DFT results

Crystal, Space group, Case, Functional, Remark, Result
VZr2Hf2S10, P3m1, "Cl substitutional on S (site 2 of 10), 1 out of 30", rVV10, -, substitution energy -0.44 eV
Ge9C, Cm, "(010) face, slab thickness = 3.9 Å", HSE06, doubtful, theoretical band gap 0.45 eV
La5RuTe4, I4/m, "(001) surface, 9.6 Å film", r2SCAN+SOC, doubtful: it includes the strain energy of another functional's geometry, specific surface energy 0.46 J m⁻²
NbCa2N3, C2/c, -, optB88-vdW, -, theoretical band gap 1.03 eV